tetragonal YMoSn (No. 129); PBEsol; formation energy -0.30 eV/atom
monoclinic Mg2Cd3SeS4 (No. 8); r²SCAN; formation energy -1.13 eV/atom
MoSi2-type HfPd2; HSE06; formation energy -0.97 eV/atom
Tl2In3Br3I2 (C2/m); LDA; formation energy -0.84 eV/atom
cubic MgZn3Se4 (No. 215); WC; formation energy -0.75 eV/atom
orthorhombic CdMgSeTe (No. 24); r²SCAN; formation energy -0.95 eV/atom
rhombohedral SrGa2P2 (No. 166); HSE06; formation energy -0.75 eV/atom
trigonal Ga2B4As3Sb3 (No. 156); r²SCAN; formation energy 0.07 eV/atom
tetragonal NbSe4 (No. 124); r²SCAN; formation energy -0.60 eV/atom
HfTaB4 (Immm); r2SCAN+D3(BJ)-ATM+SOC; formation energy -0.90 eV/atom
monoclinic Al2Ge2O7 (No. 12); LDA (remark: doubtful: it includes the strain energy of another functional's geometry); formation energy -2.46 eV/atom
tetragonal Hf3NbN4 (No. 139); PET-OMAD-S (machine-learned potential); formation energy -1.76 eV/atom
trigonal HgMg3S2Te2 (No. 156); LDA; formation energy -0.90 eV/atom
cubic MgAuIn (No. 216); r²SCAN; formation energy -0.46 eV/atom
orthorhombic ZrPt5 (No. 65); r²SCAN; formation energy -0.76 eV/atom
tetragonal La2AsS (No. 123); HSE06 (remark: doubtful: it includes the strain energy of another functional's geometry); formation energy -2.12 eV/atom